Simulation summary

## transition state for the gas-phase ligand-exchange reaction B(CH3)3 + GeH4 → BH(CH3)2 + GeH3CH3, via the spin-singlet route
ωB97X-D3(BJ) results
magnitude of the imaginary frequency: 302 cm-1
B-Ge distance (additional bond between the two reactants): 2.34 Å
B-Ge Mayer bond order (additional bond between the two reactants): 0.34
total Hirshfeld charge on the first reactant's atoms: -0.14 e

## transition state for the gas-phase abstraction reaction Nb(CH3O)5 + OH → Nb(CH3O)4(HCHO) + H2O, doublet-state reaction
ωB97X-D3(BJ) results
magnitude of the imaginary frequency: 560 cm-1
Nb-O distance (additional bond between the two reactants): 2.08 Å
Nb-O Mayer bond order (additional bond between the two reactants): 0.73
total Hirshfeld charge on the first reactant's atoms: 0.20 e
net spin population on the first reactant's atoms: 0.91

## the transition state of the gas-phase abstraction Cu(Me-amd) + Cl → Cu(CH3NC(CH2)NCH3) + HCl, doublet path; Me-amd: N,N'-dimethylacetamidinate
ωB97X-D3(BJ) results
magnitude of the imaginary frequency: 1073 cm-1
C-Cl distance (additional bond between the two reactants): 2.83 Å
C-Cl Mayer bond order (additional bond between the two reactants): 0.13
total Hirshfeld charge on the first reactant's atoms: 0.19 e
net spin population on the first reactant's atoms: 0.60

## the transition state of the gas-phase silylation In(CH3)3 + Si2Cl6 → In(SiCl3)(CH3)2 + SiCl3CH3, singlet path, step 1 of 2
ωB97X-D3(BJ) results
magnitude of the imaginary frequency: 168 cm-1
In-Cl distance (additional bond between the two reactants): 2.77 Å
In-Cl Mayer bond order (additional bond between the two reactants): 0.26
total Hirshfeld charge on the first reactant's atoms: 0.08 e